HLE16 run on Li3YAs2, slab cut parallel to the (10-10) plane, thickness: approx. 11 Å, indexing: ordered cell finished: VBM depth below vacuum = 4.43 eV
DFT (r2SCAN) run on CaIrB in #12, Hf on the Ca site, 1/12 substitution finished: DOS near EF (about ±0.4 eV) = 0.336 states/eV per atom